Simulation summary

ωB97M-V//r2SCAN+rVV10 gives GaMe3 adsorbed on α-cristobalite SiO2(101) with 4.9 Si-CH3 per nm² (0.61 intact molecules per nm²) (remark: not checked against measurements) an adsorption energy, negative when adsorption is favourable of -0.45 eV. RPBE-D3//r2SCAN+rVV10 predicts that SiHMe3 adsorbed on Si(100)-(2×1), with one F on each dimer atom (0.85 intact molecules per nm²) (remark: not checked against measurements; at best metastable, as a reacted form is lower in r2SCAN+rVV10) has an adsorption energy, negative when adsorption is favourable of -0.34 eV. ωB97M-V//r2SCAN+rVV10 gives B₂H₆ adsorbed on hydroxylated monoclinic HfO₂(1̄11), with 2.3 terminal OH, 2.3 bridging OH and 2.3 H₂O per nm² (0.76 intact molecules per nm²) (remark: not checked against measurements) an adsorption energy, negative when adsorption is favourable of -0.48 eV. RPBE//rev-vdW-DF2 predicts that BH₂OC(CH₃)(CHC(CH₃)(O)) adsorbed on the Mo(111) surface (remark: the same calculation in rev-vdW-DF2 missed its lab check) has a surface binding energy of the adsorbate, E_b (negative if bound) of -1.13 eV and a formation energy (gas-phase reference states: BH₃, H₂O, CH₄, H₂) of 3.51 eV. RPBE-D3//r2SCAN+rVV10 predicts that N,N'-diisopropyl-N'',N''-dimethylguanidine adsorbed on hydroxylated α-Al2O3(0001), with 15.3 bridging OH per nm² (0.73 intact molecules per nm²) (remark: not checked against measurements) has an adsorption energy, negative when adsorption is favourable of -1.06 eV. rev-vdW-DF2 gives H₂O on Ru(0001) precovered with 0.25 ML O in hcp sites, (2×2) cell (0.99 intact molecules per nm²) (remark: not checked against measurements) an adsorption energy, negative when adsorption is favourable of -0.85 eV.